Calculated properties

GLLB-SC run on matlockite-type BaFI (remark: doubtful) finished: hole mass (harmonic mean over directions) = 1.099 m_e
PBEsol run on delafossite AgAlO₂ (#166) (remark: doubtful) finished: hole mass (harmonic mean over directions) = 1.105 m_e
HSE06 run on AgAl₂AuS₄ (#156), 1/1 superlattice finished: hole mass (harmonic mean over directions) = 0.746 m_e
SCAN run on Sr2OTe (P4/nmm) finished: hole mass (harmonic mean over directions) = 0.714 m_e
PBEsol+D3(BJ) run on Ca₂N₃P (#36) finished: hole mass (harmonic mean over directions) = 1.690 m_e
N12 run on Zn2PN3 (Cmc21) finished: hole mass (harmonic mean over directions) = 0.901 m_e
PBEsol run on AlK₂RhS₃Se (#8), 2/2 superlattice finished: hole mass (harmonic mean over directions) = 1.212 m_e
HSE06 run on CeN₂Sr (#166) finished: hole mass (harmonic mean over directions) = 0.705 m_e
r2SCAN run on TiSiO4 (I41/amd) finished: hole mass (harmonic mean over directions) = 1.804 m_e
PBEsol run on K6OS2 (P-3m1) finished: hole mass (harmonic mean over directions) = 1.567 m_e, shear modulus (Hill average) = 13.52 GPa, Young's modulus (Hill average) = 33.78 GPa, elastic constant C11 = 38.67 GPa, elastic constant C12 = 9.15 GPa, elastic constant C13 = 17.06 GPa
r2SCAN run on Mg2TiGeO6 (C2/m), 1 + 1 superlattice finished: hole mass (harmonic mean over directions) = 1.013 m_e
SOGGA run on CdCsLaS₃ (#63) (remark: doubtful) finished: hole mass (harmonic mean over directions) = 0.825 m_e
r2SCAN run on LiCuAl2Se4 (I-4) finished: hole mass (harmonic mean over directions) = 0.846 m_e
OFR2 run on CaO₂ (#139) (remark: doubtful) finished: hole mass (harmonic mean over directions) = 1.923 m_e
HSE06 run on wurtzite AsGa (#186) finished: hole mass (harmonic mean over directions) = 0.157 m_e; vs measured: AsGa (phase not stated): hole mass 0.082 m_e (4 K)
rVV10 run on GeS₄Si (#164), 1/1 superlattice finished: hole mass (harmonic mean over directions) = 0.545 m_e, shear modulus (Hill average) = 26.29 GPa, Young's modulus (Hill average) = 65.57 GPa, elastic constant C11 = 161.3 GPa, elastic constant C12 = 43.03 GPa, elastic constant C13 = 11.91 GPa
BLYP run on LaO₈Ta₂Y (#3), 1/1 superlattice finished: hole mass (harmonic mean over directions) = 2.124 m_e
rev-vdW-DF2 run on TiPt2Se3S3 (R-3), 2 + 2 superlattice finished: hole mass (harmonic mean over directions) = 1.155 m_e
r²SCAN+D3(BJ) run on HNbSSe (#156), 3/3 superlattice finished: hole mass (harmonic mean over directions) = 1.060 m_e, shear modulus (Hill average) = 36.92 GPa, Young's modulus (Hill average) = 91.15 GPa, Poisson's ratio (Hill average) = 0.234
MVS run on CaTlSeBr (R3m) finished: hole mass (harmonic mean over directions) = 0.562 m_e
r2SCAN run on CsGdSSe (#10), 1/1 superlattice finished: hole mass (harmonic mean over directions) = 0.469 m_e, largest spin moment on one atom = 6.770 μB
LDA run on Al₂NbO₈V (#216), 1/1 superlattice finished: hole mass (harmonic mean over directions) = 1.523 m_e
HSE06 run on NaCaCl3 (R3c) finished: hole mass (harmonic mean over directions) = 1.418 m_e
r2SCAN run on I₆Rb₂Zr (#225) (remark: doubtful) finished: hole mass (harmonic mean over directions) = 0.895 m_e
r2SCAN run on As₄BeGeHgSi (#82), 3/3 superlattice finished: hole mass (harmonic mean over directions) = 0.148 m_e
HSE06 run on Ge₄N₄OS (#8) (remark: doubtful) finished: hole mass (harmonic mean over directions) = 2.167 m_e
r2SCAN run on AlAs₃Ga₂InP (#6), 1/1 superlattice (remark: doubtful) finished: hole mass (harmonic mean over directions) = 0.184 m_e
r2SCAN run on Ba₂Ca₂SSeTe₂ (#2), 2/2 superlattice finished: hole mass (harmonic mean over directions) = 0.476 m_e
rev-vdW-DF2 run on SSeZr (#166), 2/2 superlattice finished: hole mass (harmonic mean over directions) = 0.310 m_e
PBEsol run on KSSbTe (#11) (remark: doubtful) finished: hole mass (harmonic mean over directions) = 0.732 m_e
GLLB-SC run on MgSeSnTe (#186) finished: hole mass (harmonic mean over directions) = 0.515 m_e